With DFT (r2SCAN), we obtain for hexagonal BaAl₅ in P6/mmm, No. 191 a resistivity times mean free path along worst axis of 14.9 ×10⁻¹⁶ Ω m². Calculations on tetragonal FeRhIr₂ in P4/mmm, No. 123 with DFT (r2SCAN) yield a states at the Fermi level of 0.88 per eV per atom. With DFT (r2SCAN), we obtain for Y4RhIn3 in P4/mmm a net moment of 0.0 μB per atom. Calculations on Y2ZrPd3Al3 in Amm2 with DFT (r2SCAN) yield an absorption of a small sphere in water (400 to 700 nm) of 16 μm²/μm³ and an absorption of a small sphere in water (700 to 1350 nm) of 5.7 μm²/μm³.